Calculated properties

Compound  Symmetry  Theory  Linear dichroism of the B K edge [Mb]
Cu$_2$AlBS$_4$  I$\bar{4}$, no. 82  BSE on r2SCAN  2.20